Computed values

According to r2SCAN on r2SCAN+rVV10 geometries, a C atom (bonded to H, 2 C and Pt) of intact adsorbed Pt(MeCp)Me3 on bare Si(100), with buckled dimers (p(2×2)) (coverage 0.85 per nm²) (remark: partly dissociated, with a bond stretched by over 18%; at best metastable, as a reacted form is lower; less sure, as electrons probably drifted into a level that the hole pulls down) has a Bader charge of C (with the core hole, counting its charge) of -1.20 e and an adsorbate's gain of Bader electrons with the core hole (which overstates the charge transfer) of 0.26.